Simulation summary

We ran r2SCAN+rVV10 on niobium disulfide (NbS2) in P1 and found that its electron occupation of the 4d subshell per niobium atom is 4.0, its electron occupation of the 3p subshell per sulfur atom is 4.4 and its occupied S 3p band centre relative to E_F is -3.50 eV.